complex of added H and an N dangling bond (two Si nearest neighbors) in the vicinity of the Si3N4/Si(001) interface, 3.1 Å into the a-Si3N4 from interface 1
functional: HSE06 hybrid DFT
remark: one site in one model; a lower structure may be missing; not checked against measurements
binding energy (positive if bound) relative to interstitial H 4.3 Å into the amorphous Si3N4 (Fermi level at the VBM of Si): 1.72 eV
binding energy (positive if bound) relative to interstitial H 4.3 Å into the amorphous Si3N4 (Fermi level at mid-gap of Si): 1.72 eV
binding energy (positive if bound) relative to interstitial H 4.3 Å into the amorphous Si3N4 (Fermi level at the CBM of Si): 1.72 eV